crystal & space group & system & theory & remark & result \\
\hline
the gas-phase protolysis Cu(acac)2 + HCl → Cu(acac)Cl + Hacac & - & Hacac: acetylacetone (enol), acac: acetylacetonate & ωB97X-D3(BJ) & - & Cu-Cl distance (new bond, first product) 2.11 Å; first-product Mayer bond order for the newly created Cu–Cl bond 1.03; net atomic charge of Cu in the first product by Hirshfeld partitioning 0.61 e; distance between the newly bonded H and O atoms in the second product 1.01 Å; MBO of the newly formed H–O bond in product 2 0.86 \\
monoclinic ZrO2 & P21/c & Al on Zr's site next to interstitial H, in its lowest form at each charge & hybrid DFT (HSE06) & not checked against measurements & (2−/0) level relative to the valence band maximum 4.37 eV; pressure coefficient of the (0/-2) transition level relative to the valence band maximum 3 meV/GPa; rate of change with pressure of E$_{C}$ − E$_{T}$ for the (0/-2) level -6 meV/GPa \\
gaseous ScCl2(NHMe) & - & name: dichloro(methylamido)scandium & r²SCAN-D4//ωB97X-D3(BJ) & not checked against measurements & IP_vert 9.22 eV; first adiabatic ionization energy 8.50 eV; vertical electron affinity EA_v 0.89 eV; adiabatic electron affinity (AEA) 1.10 eV; first VDE of the corresponding monoanion 1.28 eV \\
gas-phase dissociation AlPhCl2⁺ → AlPhCl + Cl⁺ & - & - & ωB97M-V//ωB97X-D3(BJ) & not checked against measurements & energy of dissociation at 0 K 9.07 eV \\